crystal & case & method & remark & reaction energy for chemisorption from the gas, with reaction at the surface (negative = exothermic) [eV] \\
\hline
SiH$_{3}$(NiPr$_{2}$) on the 2×1 reconstructed Si(100) surface terminated by one F per dimer atom & coverage 0.85 per nm², reacted: split into SiC6H16NF (with F from the surface, unbound) and H (on Si), 1 Si-H bond opened & RPBE-D3//r2SCAN+rVV10 & not checked against measurements; other products may be lower & -1.07 \\
HCOOH adsorbed on α-cristobalite SiO2(101) with 2.4 OSiMe3 and 2.4 OH per nm² & coverage 0.61 per nm², reacted: C2H5O2 (with CH3 from the surface, on Si) & HSE06-D3//r2SCAN+rVV10 & not checked against measurements; one of several forms of this termination; other products may be lower & -1.51 \\
ClF$_{3}$ adsorbed on the amorphous Al$_{2}$O$_{3}$ surface carrying 7.2 OH per square nanometre & coverage 0.90 per nm², reacted: split into OFCl (with O from the surface, unbound) and 2 × F (on Al), 2 Cl-F bonds opened & HSE06-D3//r2SCAN+rVV10 & not checked against measurements; one small patch, and a learned potential made the glass; the surface is metastable, as it has a lower form; other products may be lower & -2.44 \\
Pt(MeCp)Me3 adsorbed on bare Ru(0001) & coverage 0.99 per nm², reacted: split into PtC2H6 (on Ru), C6H7 (on Ru) and CH3 (on Ru), 6 Pt-C bonds opened & rev-vdW-DF2 & the same calculation in r2SCAN+rVV10 missed its lab check; other products may be lower & -4.63 \\
Si$_{2}$H$_{6}$/a-InGaZnO$_{4}$, clean amorphous surface & coverage 0.86 per nm², reacted: split into SiOH3 (with O from the surface, unbound) and SiH3 (on O), 1 Si-Si bond opened & ωB97M-V//r2SCAN+rVV10 & not checked against measurements; one small patch, and a learned potential made the glass; other products may be lower & -2.66 \\
atomic F adsorbed on GaN(0001), with three Cl for every four top Ga atoms & coverage 0.95 per nm², reacted: on 1 Ga, Cl came loose from the slab, and in the surface 5 Ga-Cl bonds opened and 3 Ga-Cl bonds formed & ωB97M-V//r2SCAN+rVV10 & not checked against measurements; the slab has an unscreened polarization field; other products may be lower & -1.97 \\
dicobalt hexacarbonyl tert-butylacetylene adsorbed on bare monoclinic HfO2(-111) & coverage 0.76 per nm², reacted: 3 of its O on 1 Hf, 1 of its Co on 1 O, rearranged, and in the adsorbate 1 Co-C bond opened and 1 C-C and 2 Co-C bonds formed & rev-vdW-DF2//r2SCAN+rVV10 & not checked against measurements; other products may be lower & -1.77 \\
MoO$_{2}$Cl$_{2}$ on the rutile TiO$_{2}$ (110) surface, bare & coverage 0.87 per nm², reacted: split into MoO2Cl (on O and Ti) and Cl (on Ti), 1 Mo-Cl bond opened & RPBE-D3//r2SCAN+rVV10 & not checked against measurements; depends on the slab's thickness; other products may be lower & -1.86 \\
SiH$_{3}$ on Si$_{0.5}$Ge$_{0.5}$(100)-(2×1):H, one H on every dimer atom & coverage 0.82 per nm², reacted: SiH4 (with H from the surface, unbound) & HSE06-D3//r2SCAN+rVV10 & not checked against measurements; one random arrangement of the alloy; other products may be lower & -1.18 \\
acetic acid adsorbed on hydroxylated bixbyite In2O3(111), with 3.4 bridging OH per nm² & coverage 0.56 per nm², reacted: split into C2H3O2 (on In) and H (on O), 1 O-H bond opened & HSE06-D3//r2SCAN+rVV10 & not checked against measurements; other products may be lower & -1.87 \\
B$_{2}$H$_{6}$ on fluorinated wurtzite ZnO(10-10) with 11.9 F/nm² & coverage 0.75 per nm², reacted: 1 of its B on 1 O, 1 of its H on 1 Zn, rearranged, and in the adsorbate 1 B-H bond opened, and in the surface 1 Zn-O bond opened and 1 Zn-O bond formed & HSE06-D3//r2SCAN+rVV10 & not checked against measurements; the surface is metastable, as it has a lower form; other products may be lower & -0.37 \\